Simulation summary

According to r2SCAN+rVV10, melt-quenched amorphous Zr0.43Ta0.37Hf0.13Si0.07O2.185 (remark: a learned potential made the glass) has a dens. of 6.67 g/cc.